Computed values

r2SCAN gives Ba2Pd6SbP [R-3m] a Re εr at 633 nm wavelength of 1.8 and an absorptive part ε2 of the complex permittivity for 633 nm light of 15.
r2SCAN gives KNdP4O12 [C2/c] a C11 of 80.6 GPa, a C12 of 0.4 GPa, a C13 of 12.2 GPa, a C22 of 54.9 GPa, a C23 of 22.1 GPa and a C33 of 88.3 GPa.
r2SCAN gives Ti4AlGeC2 [P-6m2] a ρλ product along the least favorable axis of 25.0 ×10⁻¹⁶ Ω m².
r2SCAN predicts that Zr6PtSb2 [P-62m] has a shortest Zr–Pt bond length of 2.70 Å and a shortest Zr–Sb bond length of 3.00 Å.